Computed values

Calculations on a Si atom (in Cl3H2HfO3Si; bonded to 3 O, and to O of the surface) of the adsorbed product of the step Si-O-H* + HfCl4 → Si-O-HfCl3* + HCl (earlier: SiCl4 binds at O-H and loses Cl as HCl, then H2O replaces the grafted group's Cl with OH, releasing HCl (three times)) on α-cristobalite SiO2(101) with 4.9 Q³ silanols/nm² (surface coverage 0.61 nm⁻²) with r²SCAN+rVV10 (remark: the product may have lower forms) yield a smallest bond length d(Si–O) of 1.61 angstrom, a longest Si–O bond length of 1.63 angstrom, an interatomic distance of the Si-O bond (adsorbate to substrate) of 1.61 angstrom and a Δz above the uppermost heavy atom of the adsorbate-free surface of 1.1 angstrom.